DFT results

We ran DFT-r2SCAN on Li2CoOS (P4/mmm) and found that its formation energy is -1.34 eV per atom.

We ran DFT-r2SCAN on Pt₃Lu₇ (P6₃mc) and found that its formation energy is -0.91 eV per atom.